Rb2TeCl4Br2 in I4/mmm by HSE -> heat of formation -1.26 eV atom⁻¹
V4Co4Zn3Cu in I4mm by r²SCAN -> heat of formation -0.10 eV atom⁻¹
LiCa2AgCl6 in R3, -1% biaxial strain in the (0001) plane by optPBE-vdW -> calculated lowest direct bandgap 3.764 eV
LaBiIn2O6 in Pmn21, +1% equibiaxial strain in (010) by HSE -> calculated lowest direct bandgap 4.065 eV, median of the optical transition energies 7.829 eV
Sr2Si3O8 in C2/m by GGA-PBEsol -> median of the optical transition energies 11.68 eV
YLuAl2O6 in P4/mmm by r²SCAN -> heat of formation -3.46 eV atom⁻¹
LaScRh2Te2 in P-4m2 by PET-OMat-S (machine-learned potential) (remark: without LO-TO splitting) -> ω_max(Γ) 207 cm⁻¹
VPd6In in P4/mmm by GGA-PBEsol -> N(E) within ~0.2 eV of E_F 0.551 states/eV per atom, spin polarization around the Fermi energy 25.98 %, largest single-site spin moment (m_max) 0.198 Bohr magnetons
CF2OS in P21/c, -2.25% equibiaxial strain in (010) by rVV10 -> calculated band gap 2.88 eV
MgInN in P4/nmm by rev-vdW-DF2 -> heat of formation -0.33 eV atom⁻¹
LiAlHf2O6 in Pmm2 by GGA-PBEsol -> conduction-band effective mass 0.49 m₀
TiOCl in Pmmn, -2.25% uniaxial strain along [010] by r²SCAN+rVV10 (remark: doubtful: the average over energy may be far from the value at the Fermi level itself, and can even change the other way) -> N(E) within ~0.2 eV of E_F 0.508 states/eV per atom
In2Pd6B in Fm-3m by HSE -> N(E) within ~0.2 eV of E_F 0.295 states/eV per atom
Mg2Mn2S3Te in Cm, ↑↑↓ spin order by r²SCAN -> largest single-site spin moment (m_max) 4.410 Bohr magnetons, ΔE vs. the calculation with initially parallel spins -91.56 meV per Mn atom
In3Ga2P2As3 in Imm2, -2.4% equibiaxial strain in (010) by r²SCAN -> volume per atom 24.2 Å³ per atom
Li2PbF6 in P-31m by r²SCAN (remark: doubtful) -> hole effective mass (harmonic mean over directions) 5.517 m₀